VMn2Rh3 [Pmmm] by r2SCAN => quadrupole coupling size (Mn) 7.52 MHz, highest NQR line (Mn) 2.13 MHz